First-principles data

Task: estimate the DFT-r2SCAN result for H2HgSnO4 in Pmc2_1.
Answer: hole conductivity effective mass (directional harmonic mean) 2.418 m0

Q: What does DFT-PBE give for orthorhombic SiC in Pmma (at 2 GPa)?
A: The computed electronic band gap is 0.0 eV.
Experimentally, SiC (6H, P63mc) at ambient pressure has a band gap of 2.9 eV.